At the r2SCAN with spin–orbit coupling level, MnN2S2 [P-1] shows a Mn orbital magnetic moment (spin quantization axis along [1 −0.01 0]) of 0.003 μB and a Mn orbital magnetic moment (spin quantization axis along [0.02 1 −0.01]) of 0.003 μB. At the HSE06 with spin–orbit coupling level, electrons in the conduction band of Ga2Ir [Cmcm] shows a thermopower at 900 K for a doping level of 1e+20 cm⁻³ of 5 μV/K and a thermopower at 900 K for a doping level of 1e+21 cm⁻³ of 7 μV/K.